Task: estimate the r²SCAN+rVV10 result for a surface Ir atom (bonded to 9 Ir, and to C of the adsorbate; level with the adsorbate-free surface's top heavy atom; one of 4 alike) beside the adsorbed product of the step CCTBA → CO* + C11H10Co2O5* (CCTBA dissociates at its Co-C bond) on clean Ir(111) surface (adsorption density 0.98 nm⁻²) (remark: the product may have lower forms).
Answer: smallest bond length d(Ir–Ir) 2.65 angstrom, maximum bond distance r_max(Ir–Ir) 2.77 angstrom and d(Ir–C_ads) 2.09 angstrom